First-principles data

Compound; System; Method; Remark; log10 of the net turnover frequency in s⁻¹ at 150 °C, neglecting competing reactions; log10 of the net turnover frequency in s⁻¹ at 250 °C, neglecting competing reactions; log10 of the net turnover frequency in s⁻¹ at 350 °C, neglecting competing reactions
amorphous SiO2 surface with an OH density of 4.1 nm⁻²; "reaction O-H* + Mo(C6H6)2 → O-Mo(C6H6)(C6H6·H)* at a full inhibitor layer of (dimethylamino)trimethylsilane (bound by SiMe3(NMe2) + H* → SiC3H9* + C2H7N; 2.8 per nm²), less one molecule per cell,, 10 Pa gas pressure, 1.45 nm² cell"; transition-state theory on rev-vdW-DF2//r2SCAN+rVV10; "not checked against measurements; a structure isn't fully relaxed; one patch of a glass that a learned potential made; the product can fall back, so it assumes a further step that takes 1 s; the slab has a lower form; with estimated vibrations"; -18.9; -16.5; -16.1
NH2/NH-terminated amorphous Si3N4 (4.3 NH2/nm², 4.3 NH/nm²); "reaction RuCpEt(CO)2 → Ru(C5H5)Et(CO)* + CO (RuCpEt(CO)2 = dicarbonyl(cyclopentadienyl)(ethyl)ruthenium) at a full inhibitor layer of acetylacetone (enol) (bound by Hacac + NH2* → C5H7O2* + NH3; 3.4 per nm²), less one molecule per cell,, 10 Pa gas pressure, 1.16 nm² cell"; transition-state theory on HSE06-D3(BJ)//r2SCAN+rVV10; "not checked against measurements; a higher saddle may lie on the way; its edge-sharing tetrahedra may be unusually reactive; no saddle was found; one patch of a glass that a learned potential made; the products lie above the transition state; the slab has a lower form; with estimated vibrations"; -28.2; -23.3; -19.9
amorphous Al2O3 with 7.2 OH per nm²; "reaction [C6H6N]* + W(CO)6 → [C6H6N]W(CO)5* + CO at a full inhibitor layer of aniline (bound by aniline + OH* → C6H6N* + H2O; 4.5 per nm²), less one molecule per cell,, 1.11 nm² cell, gas at 10 Pa"; transition-state theory on r2SCAN+rVV10; "not checked against measurements; one patch of a glass that a learned potential made; the slab has a lower form; with estimated vibrations"; -17.5; -14.3; -12.1
bare Ru(0001) surface; "reaction Ru(EtCp)(NC4H4) → Ru(EtCp)* + NC4H4* (Ru(EtCp)(NC4H4) = (ethylcyclopentadienyl)(pyrrolyl)ruthenium) at a full inhibitor layer of bis(dimethylamino)dimethylsilane (bound by SiMe2(NMe2)2 → SiC6H17N2* + ½ H2; 1.9 per nm²), 10 Pa gas pressure, 1.57 nm² cell"; transition-state theory on optB88-vdW//r2SCAN+rVV10; "not checked against measurements; from a constrained structure, not a true saddle; the inhibitors move aside, over an unknown barrier; the top may be a constrained point on the way into the layer; with estimated vibrations"; -9.1; -7.8; -8.1